DFT results

compound  functional  volume added by the dopant [Å³]  energy left once the dopant is taken out [eV]  volume change left once the dopant is taken out, in size [Å³]
S replacing Si in atomic plane 1 of the interface between amorphous Ti0.50Si0.50 and Si (site 5, coordinated to 3 Ti and 2 Si, wide sample 4)  r2SCAN meta-GGA  15.3  -4e-05  0.25
As for Si in the film (site 9, with 6 Ti and 3 Si as neighbours) at a contact of amorphous Ti0.50Si0.50 on Si, sample 1  r2SCAN meta-GGA  2.53  0.00043  0.0097
As substituting for Si in plane 4 (site 1, 4 Si neighbors) at the a-Co0.50Si0.50/Si interface, sample 1  r2SCAN meta-GGA  1.41  0.00060  0.19
Se for Ge in the film (site 2, with 2 Ni and 3 Ge as neighbours) at a contact of amorphous Ni0.50Ge0.50 on Ge, sample 3  r2SCAN meta-GGA  -0.0888  0.00046  0.20